Calculated properties

At the r2SCAN+U level, V2ScMgO6 [P1] shows a ΔE_f of -3.0 eV atom⁻¹. At the r²SCAN level, Mn2La3Si2H5 [I4/mmm] shows a ΔE_f of -0.7 eV atom⁻¹. According to r2SCANh, ordered Mg0.5Zn0.5S [Pna2_1] has a ΔE_f of -1.3 eV atom⁻¹. According to r²SCAN, Ni5CaGeSi2 [Cmcm] has a ΔE_f of -0.6 eV atom⁻¹.